formula; symmetry; system; functional; result
cotunnite-type SrH2; Pnma; -; GGA-PBE; total magnetic moment per atom 0.0 μB/atom
CaZnSe2; #122; -; HSEsol; "theoretical direct band gap 2.59 eV; density 4.36 g/cm³; energy above the lowest-energy combination of other phases 190 meV per atom"
RbPdF3; #166; -; HSE; "largest atom-resolved magnetic moment 1.43 μ_B; volume magnetization μ_0M 0.13 T"
Cs2RhH5; #102; -; r²SCAN; theoretical direct band gap 2.49 eV
Rb2MoRu3As4; #21; -; r²SCAN; "largest atom-resolved magnetic moment 0.65 μ_B; volume magnetization μ_0M 0.08 T; unsigned degree of spin polarisation at E_F 5 %; energetic preference for ferromagnetism over the lowest-lying alternative ordering 1 meV per magnetic atom"
TlFeO2; #46; -; r2SCAN+U+rVV10; "largest atom-resolved magnetic moment 3.69 μ_B; volume magnetization μ_0M 0.00 T; energetic preference for ferromagnetism over the lowest-lying alternative ordering -307 meV per magnetic atom"
hexagonal LiZnSb; #186; -; r²SCAN; formation energy -0.5 eV atom⁻¹
Sr3Cu2O7; #139; -; r²SCAN; "largest atom-resolved magnetic moment 0.08 μ_B; volume magnetization μ_0M 0.02 T; unsigned degree of spin polarisation at E_F 37 %; energetic preference for ferromagnetism over the lowest-lying alternative ordering 15 meV per magnetic atom"
Ga4SiS4; #82; -; r²SCAN; theoretical VBM–CBM gap 2.6 eV
Bi2CuO2Br3; P-42m; -; vdW-DF3-opt2; total magnetic moment per atom 0.0 μB/atom
KPbLuF6; Amm2; -; GGA-PBE; formation energy -3.2 eV atom⁻¹
Pb2CdUO6; #14; -; r²SCAN; total magnetic moment per atom 0.0 μB/atom
K2SrSn4; C2/c; no spin; GGA-PBE; volume 43 Å³ per atom
Mg2HgZnPo4; #121; -; r2SCAN+rVV10; total magnetic moment per atom 0.0 μB/atom
InZrTe2; R-3m; -; r2SCAN+rVV10; "modulus of elasticity in shear 22 GPa; E-modulus 55 GPa"
MnSbO2F4; P1; -; r2SCAN+U; formation energy -2.2 eV atom⁻¹